{"formula": "FLaO₄W", "sg": "C2/m", "xc": "DFT-r2SCAN", "electron effective mass at 9° from the a axis [mₑ]": 1.3, "electron effective mass along the b axis [mₑ]": 1.5, "electron effective mass along a direction 9° from the reciprocal axis c* [mₑ]": 1.9}
{"formula": "BaCr₄La₄O₁₅Ti", "sg": "C2/c", "xc": "r2SCAN+U", "electron effective mass perpendicular to the bc plane [mₑ]": 1.3}
{"formula": "Na₄Np₃S₈Sc", "sg": "R-3m", "xc": "DFT-r2SCAN", "me* (∥ ab) [mₑ]": 0.42, "me* along c [mₑ]": 1.1}
{"formula": "K2TlGaCl4", "sg": "P2/m", "xc": "r2SCAN+rVV10", "electron effective mass along the b axis [mₑ]": 0.46, "electron effective mass along a direction 2° from [001] [mₑ]": 0.48, "mn* at 2° to the bc-plane normal [mₑ]": 0.82}
{"formula": "Ba₅Bi₂Ge", "sg": "Pnma", "xc": "r2SCAN+rVV10", "electron effective mass along the b axis [mₑ]": 0.36, "me* along c [mₑ]": 0.79, "electron m* (∥ a) [mₑ]": 1.2}
{"formula": "C13H8F2O", "sg": "C2/c", "xc": "r2SCAN+rVV10", "electron effective mass along the b axis [mₑ]": 4.8, "me* along c [mₑ]": 4.9}
{"formula": "Br₅MnRbSr", "sg": "C2/c", "xc": "r2SCAN+U+rVV10", "electron effective mass along the b axis [mₑ]": 0.37, "mn* at 14° to the bc-plane normal [mₑ]": 0.38, "electron effective mass along a direction 14° from [001] [mₑ]": 0.42}
{"formula": "cinnabar (HgS)", "sg": "P3221", "xc": "r2SCAN+rVV10", "me* (∥ ab) [mₑ]": 0.69, "me* along c [mₑ]": 0.36, "lab value": "HgS (sphalerite, F-43m): electron mass = 0.045 m_e; HgS (β, F-43m): electron mass = 0.028 m_e"}
{"formula": "CsK₂O₄Ta", "sg": "I-42m", "xc": "DFT-r2SCAN", "me* (∥ ab) [mₑ]": 0.53, "me* along c [mₑ]": 0.55}
{"formula": "GeLi₂O₆Te", "sg": "R3", "xc": "DFT-r2SCAN", "me* (∥ ab) [mₑ]": 0.50, "me* along c [mₑ]": 0.76}
{"formula": "Ag₃F₂O", "sg": "C2/m", "xc": "DFT-r2SCAN", "electron mass 5° off the [101] direction [mₑ]": 0.59, "electron mass 4° off the [10−1] direction [mₑ]": 1.3, "electron effective mass along the b axis [mₑ]": 1.8}
{"formula": "CsDy₂LiS₄", "sg": "Cmcm", "xc": "r2SCAN+rVV10", "electron m* (∥ a) [mₑ]": 0.28, "electron effective mass along the b axis [mₑ]": 0.82, "me* along c [mₑ]": 1.5}
{"formula": "Ba₂MnO₃", "sg": "C2/c", "xc": "r2SCAN+U", "electron m* (∥ a) [mₑ]": 0.97, "electron effective mass along the b axis [mₑ]": 1.1, "me* (⊥ ab) [mₑ]": 13}
{"formula": "F₄MgSr", "sg": "P2₁/c", "xc": "DFT-r2SCAN", "electron effective mass at 8° from the a axis [mₑ]": 0.50, "electron effective mass along the b axis [mₑ]": 0.53, "electron effective mass along a direction 8° from the reciprocal axis c* [mₑ]": 0.54}
{"formula": "B₁₂ClH₁₂Rb₃", "sg": "R-3m", "xc": "DFT-r2SCAN", "me* (∥ ab) [mₑ]": 0.44, "me* along c [mₑ]": 0.50}
{"formula": "BaBr₉Cs₃Ge₂", "sg": "P-3m1", "xc": "r2SCAN+rVV10", "me* (∥ ab) [mₑ]": 0.55, "me* along c [mₑ]": 0.80}